First-principles data

The reaction O-H* + SiMe2(NMe2)2 → O-SiMe(NMe2)2* + CH4 (first ligand exchange) on α-cristobalite SiO2(101) with single silanols (one OH per surface Si) at 4.9 per nm² (1.63 nm² supercell) was studied in r²SCAN+rVV10, where its Bader charge of the reacting O atom at the transition state equals -1.58 e, its Bader charge of the reacting H atom at the transition state equals 0.19 e, its Bader charge of the reacting Si atom at the transition state equals 3.00 e and its Bader charge of the reacting C atom at the transition state equals -0.35 e.